First-principles data

Calculations on tetragonal As2 Nb1 Ni1 Sr1 (space group I4̄m2) with PBEsol+DMFT yield a maximum PM-phase persistent d-shell moment of 0.243 μ_B, a largest instantaneous d-electron local moment of 1.759 μ_B and a quasiparticle mass enhancement 1/Z of 1.232. With PBEsol+DMFT, we obtain for tetragonal Pt2 Ti1 (space group I4/mmm) (constrained to the HfPt₂ lattice) a maximum PM-phase persistent d-shell moment of 0.135 μ_B, a largest instantaneous d-electron local moment of 1.535 μ_B and a quasiparticle mass enhancement 1/Z of 1.099. Calculations on orthorhombic Al2 Pt1 Rh1 (space group Pmmm) with PBEsol+DMFT yield a maximum PM-phase persistent d-shell moment of 0.026 μ_B, a largest instantaneous d-electron local moment of 1.108 μ_B and a quasiparticle mass enhancement 1/Z of 1.028. With PBEsol+DMFT, we obtain for Zr2TiCo6Sn3 (space group Immm) a maximum PM-phase persistent d-shell moment of 0.596 μ_B, a largest instantaneous d-electron local moment of 1.587 μ_B and a quasiparticle mass enhancement 1/Z of 2.146. With PBEsol+DMFT, we obtain for spinel MgTi₂O₄ (-1% uniaxial deformation along [001]) a maximum PM-phase persistent d-shell moment of 0.401 μ_B, a largest instantaneous d-electron local moment of 1.349 μ_B and a quasiparticle mass enhancement 1/Z of 1.732. Calculations on orthorhombic Ni1 Ru1 Y2 Zn1 (space group Imm2) with PBEsol+DMFT yield a maximum PM-phase persistent d-shell moment of 0.061 μ_B, a largest instantaneous d-electron local moment of 1.446 μ_B and a quasiparticle mass enhancement 1/Z of 1.127. With PBEsol+DMFT, we obtain for tetragonal Ga1 Ge2 Ni1 Sr1 (space group I4mm) (constrained to the SrNiSnGe₂ lattice) a maximum PM-phase persistent d-shell moment of 0.042 μ_B, a largest instantaneous d-electron local moment of 0.982 μ_B and a quasiparticle mass enhancement 1/Z of 1.100. With PBEsol+DMFT, we obtain for tetragonal Nb1 Zn1 (space group P4/mmm) a maximum PM-phase persistent d-shell moment of 0.100 μ_B, a largest instantaneous d-electron local moment of 1.763 μ_B and a quasiparticle mass enhancement 1/Z of 1.124. With PBEsol+DMFT, we obtain for tetragonal B1 Co2 (space group I4/mcm) a maximum PM-phase persistent d-shell moment of 0.463 μ_B, a largest instantaneous d-electron local moment of 1.493 μ_B and a quasiparticle mass enhancement 1/Z of 1.777. Calculations on MnFeAl (space group P4/nmm) with PBEsol+DMFT yield a maximum PM-phase persistent d-shell moment of 1.012 μ_B, a largest instantaneous d-electron local moment of 2.032 μ_B and a quasiparticle mass enhancement 1/Z of 2.111. With PBEsol+DMFT, we obtain for ScRhPtZn (space group F-43m) a maximum PM-phase persistent d-shell moment of 0.070 μ_B, a largest instantaneous d-electron local moment of 1.120 μ_B and a quasiparticle mass enhancement 1/Z of 1.052. Calculations on tetragonal Ni2 Rh1 Sc1 (space group P4/mmm) with PBEsol+DMFT yield a maximum PM-phase persistent d-shell moment of 0.219 μ_B, a largest instantaneous d-electron local moment of 1.163 μ_B and a quasiparticle mass enhancement 1/Z of 1.693.